MgB2GeO6 in R-3 by LDA => mean atomic volume 8.5 Å³ per atom
Sc2S2Te in #139 by r2SCAN-L => mean atomic volume 23.4 Å³ per atom